First-principles data

[r2SCAN] Ta₉Zn₂ intermetallic (P-1, triclinic), (001) surface plane (remark: on (001), next to Zn): EFS(H₂O dissociation, adjacent fragments, r²SCAN) = -0.84 eV